Calculated properties

Sr2Pt3AgGe4 [P-4m2, #115] / r2SCAN meta-GGA / N_4d(EF) of Sr in states/(eV·Sr atom) 0.41 / N_5d(EF) of Pt in states/(eV·Pt atom) 0.30 / N_4d(EF) of Ag in states/(eV·Ag atom) 0.10 / N_4s(EF) of Ge in states/(eV·Ge atom) 0.041 / N_4p(EF) of Ge in states/(eV·Ge atom) 0.48
YPdGe2 [Immm] / r2SCAN meta-GGA / N_4d(EF) of Y in states/(eV·Y atom) 0.48 / N_4d(EF) of Pd in states/(eV·Pd atom) 0.19 / N_4s(EF) of Ge in states/(eV·Ge atom) 0.040 / N_4p(EF) of Ge in states/(eV·Ge atom) 0.25
IrIn6Bi2 [Amm2, #38] / r²SCAN+rVV10 / N_5d(EF) of Ir in states/(eV·Ir atom) 0.51 / N_5s(EF) of In in states/(eV·In atom) 0.13 / N_5p(EF) of In in states/(eV·In atom) 0.27 / N_6s(EF) of Bi in states/(eV·Bi atom) 0.073 / N_6p(EF) of Bi in states/(eV·Bi atom) 0.38
SrY2Ni9 [R-3m, #166] / r2SCAN meta-GGA / N_4d(EF) of Sr in states/(eV·Sr atom) 0.28 / N_4d(EF) of Y in states/(eV·Y atom) 0.37 / N_3d(EF) of Ni in states/(eV·Ni atom) 0.69
Ba2LaIn2Sb4 [C2/m, #12] / r²SCAN+rVV10 / N_5p(EF) of Sb in states/(eV·Sb atom) 0.16
MgTiCu2 [P4/mmm] / r2SCAN meta-GGA / N_3d(EF) of Ti in states/(eV·Ti atom) 1.22 / N_3d(EF) of Cu in states/(eV·Cu atom) 0.10
inverse spinel Ni2FeS4 [Imma, #74] / r2SCAN meta-GGA / N_3d(EF) of Ni in states/(eV·Ni atom) 0.38 / N_3d(EF) of Fe in states/(eV·Fe atom) 0.75 / N_3p(EF) of S in states/(eV·S atom) 0.23
ordered CaIrGe0.5Si0.5 [P4mm, #99] / r2SCAN meta-GGA / N_3d(EF) of Ca in states/(eV·Ca atom) 0.54 / N_5d(EF) of Ir in states/(eV·Ir atom) 0.31 / N_4s(EF) of Ge in states/(eV·Ge atom) 0.051 / N_4p(EF) of Ge in states/(eV·Ge atom) 0.35 / N_3p(EF) of Si in states/(eV·Si atom) 0.32
Ba2SbAs2 [P4/mbm, #127] / r²SCAN+rVV10 / N_5d(EF) of Ba in states/(eV·Ba atom) 0.31 / N_5s(EF) of Sb in states/(eV·Sb atom) 0.041 / N_5p(EF) of Sb in states/(eV·Sb atom) 1.10 / N_4s(EF) of As in states/(eV·As atom) 0.063 / N_4p(EF) of As in states/(eV·As atom) 0.39
Sc2TiIn [Cmcm] / r2SCAN meta-GGA / N_3d(EF) of Sc in states/(eV·Sc atom) 0.53 / N_3d(EF) of Ti in states/(eV·Ti atom) 0.75 / N_5s(EF) of In in states/(eV·In atom) 0.007 / N_5p(EF) of In in states/(eV·In atom) 0.23
HfZrTiNi3PdAs4 [Pm] / r2SCAN meta-GGA / N_5d(EF) of Hf in states/(eV·Hf atom) 0.18 / N_4d(EF) of Zr in states/(eV·Zr atom) 0.19 / N_3d(EF) of Ti in states/(eV·Ti atom) 0.34 / N_3d(EF) of Ni in states/(eV·Ni atom) 0.15 / N_4d(EF) of Pd in states/(eV·Pd atom) 0.062 / N_4s(EF) of As in states/(eV·As atom) 0.004
Y3Cu3Ga [C2/m, #12] / r2SCAN meta-GGA / N_4d(EF) of Y in states/(eV·Y atom) 1.05 / N_3d(EF) of Cu in states/(eV·Cu atom) 0.11 / N_4s(EF) of Ga in states/(eV·Ga atom) 0.031 / N_4p(EF) of Ga in states/(eV·Ga atom) 0.71
Ti5Nb [Cmmm, #65] / r2SCAN meta-GGA / N_3d(EF) of Ti in states/(eV·Ti atom) 1.01 / N_4d(EF) of Nb in states/(eV·Nb atom) 1.05
SrPd8Ga4 [I4/mmm, #139] / r2SCAN meta-GGA / N_4d(EF) of Sr in states/(eV·Sr atom) 0.20 / N_4d(EF) of Pd in states/(eV·Pd atom) 0.22 / N_4s(EF) of Ga in states/(eV·Ga atom) 0.043 / N_4p(EF) of Ga in states/(eV·Ga atom) 0.35
CaW3O9 [P2_1/m, #11] / r²SCAN+U / N_3d(EF) of Ca in states/(eV·Ca atom) 0.007 / N_5d(EF) of W in states/(eV·W atom) 0.33 / N_2p(EF) of O in states/(eV·O atom) 0.044
Ba3YFe2O8 [P-3m1] / r²SCAN+U / N_5d(EF) of Ba in states/(eV·Ba atom) 0.058 / N_4d(EF) of Y in states/(eV·Y atom) 0.035 / N_3d(EF) of Fe in states/(eV·Fe atom) 0.92 / N_2p(EF) of O in states/(eV·O atom) 0.92
MgHf2Ti [P4/mmm, #123] / r2SCAN meta-GGA / N_5d(EF) of Hf in states/(eV·Hf atom) 1.11 / N_3d(EF) of Ti in states/(eV·Ti atom) 0.69
Ra2MgRuO6 [Fm-3m, #225] / r2SCAN meta-GGA / N_6d(EF) of Ra in states/(eV·Ra atom) 0.083 / N_4d(EF) of Ru in states/(eV·Ru atom) 1.77 / N_2p(EF) of O in states/(eV·O atom) 0.45
CuCrSe4 [P2_1/c, #14] / r2SCAN meta-GGA / N_3d(EF) of Cu in states/(eV·Cu atom) 0.15 / N_3d(EF) of Cr in states/(eV·Cr atom) 0.42 / N_4p(EF) of Se in states/(eV·Se atom) 0.21
Sc2MgIr4Al [P4/mmm, #123] / r2SCAN meta-GGA / N_3d(EF) of Sc in states/(eV·Sc atom) 0.35 / N_5d(EF) of Ir in states/(eV·Ir atom) 0.20 / N_3p(EF) of Al in states/(eV·Al atom) 0.35
Zr6AgIn [Pm-3] / r2SCAN meta-GGA / N_4d(EF) of Zr in states/(eV·Zr atom) 1.07 / N_4d(EF) of Ag in states/(eV·Ag atom) 0.065 / N_5s(EF) of In in states/(eV·In atom) 0.030 / N_5p(EF) of In in states/(eV·In atom) 0.17
CrMn3Pd12 [P4/mmm, #123] / r2SCAN meta-GGA / N_3d(EF) of Cr in states/(eV·Cr atom) 1.19 / N_3d(EF) of Mn in states/(eV·Mn atom) 0.15 / N_4d(EF) of Pd in states/(eV·Pd atom) 0.92
Sc4Zr2C3S3 [C2/c, #15] / r2SCAN meta-GGA / N_3d(EF) of Sc in states/(eV·Sc atom) 0.45 / N_4d(EF) of Zr in states/(eV·Zr atom) 0.60 / N_2p(EF) of C in states/(eV·C atom) 0.063 / N_3p(EF) of S in states/(eV·S atom) 0.047
Ce2OsN3 [Immm, #71] / r2SCAN meta-GGA / N_5d(EF) of Ce in states/(eV·Ce atom) 0.19 / N_4f(EF) of Ce in states/(eV·Ce atom) 1.21 / N_5d(EF) of Os in states/(eV·Os atom) 0.50 / N_2p(EF) of N in states/(eV·N atom) 0.069